Calculated properties

Formula, Space group, System, Functional, Remark, Result
hexagonal BiAgSeS, "P6_3mc, no. 186", -, r²SCAN and r²SCAN+rVV10, signs depend on the cell's orientation, ionic contribution to the Pockels coefficient r51 1.09 pm/V; ionic contribution to the Pockels coefficient r33 0.72 pm/V; ionic contribution to the Pockels coefficient r13 -1.58 pm/V
hexagonal Rb3As (rubidium arsenide), "P6_3/mmc, no. 194", -, r²SCAN + spin-orbit coupling, "The undoped crystal's own electrons and holes change the coefficient by 10 μV/K or more up to 10¹⁹ per cm³ at 300 K, up to 10²⁰ at 600 K and up to 10²¹ at 900 K, and the second set's often at heavier doping and lower temperature too. Those values, of which some even have their sign reversed, hang on the gap, and on giving electrons and holes the same relaxation time. r2SCAN usually makes a gap too narrow. HSE06 gives these bands a gap of 0.39 eV", Seebeck coefficient at zero doping and 300 K with 1/τ(E) ∝ DOS(E) -252 μV K⁻¹; Seebeck coefficient at zero doping and 600 K with 1/τ(E) ∝ DOS(E) -116 μV K⁻¹; Seebeck coefficient at zero doping and 900 K with 1/τ(E) ∝ DOS(E) -84 μV K⁻¹
monoclinic Ba3Al2N4 (barium aluminum nitride), "C2/c, no. 15", at T = 300 K, r2SCAN, -, cutoff frequency for 50% of the phonon heat transport 66 cm^-1; cutoff frequency for 90% of the phonon heat transport 387 cm^-1
CuZnPdO4, Imma, -, r2SCAN, -, mean on-site force constant Φii of Cu 221 N/m; mean on-site force constant Φii of Zn 147 N/m; mean on-site force constant Φii of Pd 600 N/m; mean on-site force constant Φii of O 222 N/m
rhombohedral Ba4Ta2WO12 (barium tantalum tungsten oxide), "R3m, no. 160", -, r2SCAN, -, one-dimensional r.m.s. amplitude of vibration of barium atoms at 298 K 0.082 angstrom; one-dimensional r.m.s. amplitude of vibration of tantalum atoms at 298 K 0.058 angstrom; one-dimensional r.m.s. amplitude of vibration of tungsten atoms at 298 K 0.062 angstrom; one-dimensional r.m.s. amplitude of vibration of oxygen atoms at 298 K 0.089 angstrom
monoclinic La3AlCrS7 (lanthanum aluminum chromium sulfide), "P2_1, no. 4", -, r2SCAN, -, E_f -2.03 eV atom⁻¹
triclinic Hf2ON2, "P1, no. 1", -, r2SCAN, -, frequency of the most intense IR-active phonon 290 cm^-1; highest infrared intensity among the vibrational modes 816 km/mol; total infrared intensity 7836 km/mol; frequency of the highest polar LO mode 797 cm^-1
ilmenite-type ZnGeO3, -, hole transport, PBEsol on HSE06 bands, "The mobility isn't shown to be converged with the carriers' mesh of wavevectors; At their thermal speed the carriers would travel less than 0.5 nm between collisions, so transport in bands, which the calculation assumes, doesn't hold", drift mobility at 300 K 3.6 cm²/Vs; weighted mobility (T = 300 K) 130 cm²/Vs; diffusivity at 300 K 0.093 cm²/s; transport lifetime τtr at 300 K 6.1 fs; conductivity effective mass m*c at T = 300 K 3.0 m₀; all-valley density-of-states mass m_DOS at 300 K 11 m₀
orthorhombic RuIr3O8 (ruthenium iridium oxide), "Immm, no. 71", -, r2SCAN, -, rms displacement of Ru along the a axis at 298 K 0.042 angstrom; √⟨u_b²⟩ of Ru at 298 K 0.046 angstrom; root-mean-square displacement of ruthenium along the c axis at 298 K 0.048 angstrom; rms displacement of Ir along the a axis at 298 K 0.039 angstrom; √⟨u_b²⟩ of Ir at 298 K 0.045 angstrom; root-mean-square displacement of iridium along the c axis at 298 K 0.044 angstrom
orthorhombic HfGeS3, "Pnma, no. 62", -, r²SCAN+rVV10 and r²SCAN, -, frequency of the most intense IR-active phonon 182 cm^-1; highest infrared intensity among the vibrational modes 1030 km/mol; total infrared intensity 2134 km/mol; frequency of the highest polar LO mode 346 cm^-1
rhombohedral CrSe2 (chromium selenide), "R3m, no. 160", -, r²SCAN+rVV10, -, max. phonon frequency 337 cm^-1; DOS-weighted average phonon frequency ωav 188 cm^-1; Debye temperature θD from the average phonon frequency 362 K; width of the largest phonon bandgap 67 cm^-1; ZPVE 35.1 meV atom⁻¹; specific heat capacity at constant volume cV (T = 298 K) 0.329 J/(g K)
pyrochlore Lu2Ge2O7, -, -, r2SCAN, -, max. phonon frequency 808 cm^-1; DOS-weighted average phonon frequency ωav 385 cm^-1; Debye temperature θD from the average phonon frequency 738 K; width of the largest phonon bandgap 27 cm^-1; ZPVE 71.6 meV atom⁻¹; specific heat capacity at constant volume cV (T = 298 K) 0.333 J/(g K)